Formula; Theory; Remark; Result
Fe monomer at an A step (square microfacet) on Au(111); transition-state theory on RPBE with r2SCAN+rVV10's prefactor; "the same calculation in r2SCAN+rVV10 missed its lab check on barriers; the adatom is metastable, as it's lower once it enters or rearranges the surface; the prefactor is assumed, and may be tenfold off; only a scale, as the barrier is under 3 kT"; "kex,down per path (T = 25 °C) 1.8e+12 s⁻¹; kex,down per path (T = 100 °C) 1.9e+12 s⁻¹; kex,down per path (T = 250 °C) 1.9e+12 s⁻¹; kex,down per path (T = 400 °C) 2e+12 s⁻¹"
Ti monomer at a close-packed step on W(110); transition-state theory on RPBE with r2SCAN+rVV10's prefactor; "the same calculation in r2SCAN+rVV10 missed its lab check on barriers; the prefactor is assumed, and may be tenfold off"; "kex,down per path (T = 25 °C) 5.7e-15 s⁻¹; kex,down per path (T = 100 °C) 1.4e-09 s⁻¹; kex,down per path (T = 250 °C) 0.0018 s⁻¹; kex,down per path (T = 400 °C) 4.5 s⁻¹"
adsorbed Hf monomer at a type-B step (triangular microfacet) on Pt(111); transition-state theory on r2SCAN+rVV10 with PBEsol's prefactor; "this method missed its lab check on barriers; the adatom is metastable, as it's lower once it enters or rearranges the surface; the slab's magnetism may be an artefact; the prefactor is assumed, and may be tenfold off; only a scale, as the barrier is under 3 kT"; "kex,down per path (T = 25 °C) 3.2e+11 s⁻¹; kex,down per path (T = 100 °C) 4.7e+11 s⁻¹; kex,down per path (T = 250 °C) 7.3e+11 s⁻¹; kex,down per path (T = 400 °C) 9.4e+11 s⁻¹"
Bi monomer at an A step (square microfacet) on Rh(111); transition-state theory on RPBE with PBEsol's prefactor; "the same calculation in r2SCAN+rVV10 missed its lab check on barriers; the prefactor is assumed, and may be tenfold off"; "kex,down per path (T = 25 °C) 1.8 s⁻¹; kex,down per path (T = 100 °C) 440 s⁻¹; kex,down per path (T = 250 °C) 230000 s⁻¹; kex,down per path (T = 400 °C) 7.4e+06 s⁻¹"
Zr monomer at a close-packed step on Cu(100); transition-state theory on r2SCAN+rVV10; "this method missed its lab check on barriers; the adatom is metastable, as it's lower once it enters or rearranges the surface; the prefactor is assumed, and may be tenfold off"; "kex,down per path (T = 25 °C) 2.8e+07 s⁻¹; kex,down per path (T = 100 °C) 2.8e+08 s⁻¹; kex,down per path (T = 250 °C) 4e+09 s⁻¹; kex,down per path (T = 400 °C) 1.7e+10 s⁻¹"
In monomer at a close-packed step on Ta(110); transition-state theory on PBEsol; "the same calculation in r2SCAN+rVV10 missed its lab check on barriers; the prefactor is assumed, and may be tenfold off"; "kex,down per path (T = 25 °C) 0.12 s⁻¹; kex,down per path (T = 100 °C) 52 s⁻¹; kex,down per path (T = 250 °C) 50000 s⁻¹; kex,down per path (T = 400 °C) 2.3e+06 s⁻¹"
adsorbed Ni monomer at a type-B step (triangular microfacet) on Ru(0001); transition-state theory on PBEsol; "the same calculation in r2SCAN+rVV10 missed its lab check on barriers; the prefactor is assumed, and may be tenfold off"; "kex,down per path (T = 25 °C) 3.4e-05 s⁻¹; kex,down per path (T = 100 °C) 0.088 s⁻¹; kex,down per path (T = 250 °C) 690 s⁻¹; kex,down per path (T = 400 °C) 99000 s⁻¹"
single Ir adatom at an Co-substituted A-type step of Ir(111), with every second edge atom replaced by Co; transition-state theory on RPBE with PBEsol's prefactor; "the same calculation in r2SCAN+rVV10 missed its lab check on barriers; the adatom is metastable, as it's lower once it enters or rearranges the surface; the added element's arrangement is assumed; the prefactor is assumed, and may be tenfold off"; "kex,down per path (T = 25 °C) 5e+08 s⁻¹; kex,down per path (T = 100 °C) 2.8e+09 s⁻¹; kex,down per path (T = 250 °C) 2e+10 s⁻¹"
Fe monomer at a close-packed step on Ag(100); transition-state theory on PBEsol with r2SCAN+rVV10's prefactor; "the same calculation in r2SCAN+rVV10 missed its lab check on barriers; the adatom is metastable, as it's lower once it enters or rearranges the surface; the prefactor is assumed, and may be tenfold off"; "kex,down per path (T = 25 °C) 2.6e+07 s⁻¹; kex,down per path (T = 100 °C) 2.8e+08 s⁻¹; kex,down per path (T = 250 °C) 4.3e+09 s⁻¹; kex,down per path (T = 400 °C) 2e+10 s⁻¹"
a single Ta adatom at a B step (with a triangular microfacet) of Hf(0001); transition-state theory on RPBE with PBEsol's prefactor; "the same calculation in r2SCAN+rVV10 missed its lab check on barriers; the adatom is metastable, as it's lower once it enters or rearranges the surface; the prefactor is assumed, and may be tenfold off"; kex,down per path (T = 25 °C) 5e+10 s⁻¹
Fe monomer at a close-packed step on V(110); transition-state theory on PBEsol; "the same calculation in r2SCAN+rVV10 missed its lab check on barriers; the adatom is metastable, as it's lower once it enters or rearranges the surface; functionals disagree on its spin; the prefactor is assumed, and may be tenfold off"; "kex,down per path (T = 25 °C) 3.9e+09 s⁻¹; kex,down per path (T = 100 °C) 1.5e+10 s⁻¹; kex,down per path (T = 250 °C) 7.2e+10 s⁻¹; kex,down per path (T = 400 °C) 1.7e+11 s⁻¹"